According to PBE, the (10-10) facet of In3Al3P3Sb2As (P31m) (slab thickness = 6.3 Å) has a surface energy γ of 0.38 J m⁻².
According to PBEsol, the (100) surface of α-ZrSi (Pnma) (13.9 Å film) has a surface energy γ of 2.58 J m⁻².
At the PET-OMAD-S (machine-learned potential) level, the (010) surface of Nb2AsP (Imm2) (15.3 Å film) shows a surface energy γ of 2.55 J m⁻².
At the SCAN level, the (110) facet of B2 ScRh (slab thickness = 6.8 Å) (remark: doubtful: it includes the strain energy of another functional's geometry) shows a surface energy γ of 1.85 J m⁻².
According to SevenNet-0 (machine-learned potential), the (010) surface of Al2PAs (Cm) (6.0 Å film) has a surface energy γ of 0.71 J m⁻².
At the PET-OMat-S (machine-learned potential) level, the (010) facet of Sr3As4 (Fdd2) (slab thickness = 4.4 Å) shows a surface energy γ of 0.45 J m⁻².
At the PBEsol level, the (001) facet of ordered ScTa0.5Nb0.5O4 (Immm) (slab thickness = 10.3 Å) shows a surface energy γ of 0.56 J m⁻².
According to MACE-MPA-0 (machine-learned potential), the (010) facet of YTaSi2 (Pmc21) (slab thickness = 10.6 Å) has a surface energy γ of 1.59 J m⁻².
As measured, Mo (Im-3m) has a mean surface energy of 2.6 J/m². At the PBEsol level, the (311) facet of body-centered cubic molybdenum (slab thickness = 4.7 Å) shows a surface energy γ of 3.41 J m⁻².
According to PBEsol, the (001) facet of Cd3SSe2 (Immm) (slab thickness = 5.9 Å) has a surface energy γ of 0.63 J m⁻².
According to PBEsol, the (010) facet of ordered In0.4Ga0.2Al0.4As (Cm) (slab thickness = 6.2 Å) has a surface energy γ of 0.70 J m⁻².
According to SevenNet-0 (machine-learned potential), the (110) surface of beta-Y2Si2O7 (C2/m) (10.8 Å film) has a surface energy γ of 0.98 J m⁻².
At the optB88-vdW level, the (11-20) surface of Cu2SnBi (P-6m2) (6.4 Å film) shows a surface energy γ of 0.86 J m⁻².
At the PET-OMat-S (machine-learned potential) level, the (11-20) surface of WSiC2 (P3m1) (7.7 Å film) shows a surface energy γ of 2.02 J m⁻².
According to PBE, the (001) surface of MgZn (C2/m) (4.6 Å film) has a surface energy γ of 0.77 J m⁻².
According to BLYP, the (001) facet of Ni3Al4 (C2/m) (slab thickness = 9.1 Å) (remark: doubtful: it includes the strain energy of another functional's geometry) has a surface energy γ of 1.03 J m⁻².
At the PBE level, the (100) facet of β-Sn-type indium antimonide (slab thickness = 17.4 Å) (remark: doubtful: it includes the strain energy of another functional's geometry) shows a surface energy γ of 0.34 J m⁻².
At the PET-OMat-S (machine-learned potential) level, the (11-20) facet of TiTaC2 (R-3m) (slab thickness = 4.6 Å) shows a surface energy γ of 3.44 J m⁻².
At the vdW-DF-cx level, the (001) facet of B1 rubidium chloride (slab thickness = 9.8 Å) (remark: doubtful: it includes the strain energy of another functional's geometry) shows a surface energy γ of 0.21 J m⁻².
At the WC level, the (110) facet of ordered Zr0.5Ti0.5N (P4/mmm) (slab thickness = 11.0 Å) (remark: doubtful: it includes the strain energy of another functional's geometry) shows a surface energy γ of 1.45 J m⁻².
According to LDA, the (110) facet of c-boron nitride (slab thickness = 12.8 Å) has a surface energy γ of 3.48 J m⁻².
According to LDA, the (11-20) surface of WC-type VN (P-6m2) (8.1 Å film) has a surface energy γ of 4.02 J m⁻².
At the PBEsol level, the (110) facet of γ-copper(I) chloride (slab thickness = 5.6 Å) shows a surface energy γ of -0.02 J m⁻².
In experiments on Ag (Fm-3m), the mean surface energy is 1.14 J/m². According to MACE-MPA-0 (machine-learned potential), the (111) facet of fcc silver (slab thickness = 7.2 Å) has a surface energy γ of 0.70 J m⁻².
According to LDA, the (11-20) facet of CuPt-ordered In0.5Al0.5P (R3m) (slab thickness = 8.0 Å) (remark: doubtful: it includes the strain energy of another functional's geometry) has a surface energy γ of 0.91 J m⁻².
According to PET-OMat-S (machine-learned potential), the (100) facet of La3Sn7 (Cmmm) (slab thickness = 6.8 Å) has a surface energy γ of 0.73 J m⁻².
According to SevenNet-l3i5 (machine-learned potential), the (10-10) surface of wurtzite ZnO (P63mc) (8.4 Å film) has a surface energy γ of 0.84 J m⁻².
According to PBE+D3(BJ), the (100) facet of ordered Si0.5Ge0.5O2 (P-421m) (slab thickness = 8.7 Å) (remark: doubtful: it includes the strain energy of another functional's geometry) has a surface energy γ of 1.24 J m⁻².
According to MACE-MPA-0+D3(BJ) (machine-learned potential), the (010) facet of ordered Mg0.5Zn0.5O (Pmc21) (slab thickness = 11.2 Å) has a surface energy γ of 1.56 J m⁻².
At the PET-MAD-S 1.6 (machine-learned potential) level, the (11-20) facet of TiNbCN (R3m) (slab thickness = 7.7 Å) shows a surface energy γ of 3.18 J m⁻².
According to PBE, the (11-20) facet of ordered PbS0.5Se0.5 (R-3m) (slab thickness = 8.5 Å) has a surface energy γ of 0.33 J m⁻².
At the PET-OMat-S (machine-learned potential) level, the (010) facet of ordered W0.5Mo0.5 (Cmmm) (slab thickness = 8.9 Å) shows a surface energy γ of 3.01 J m⁻².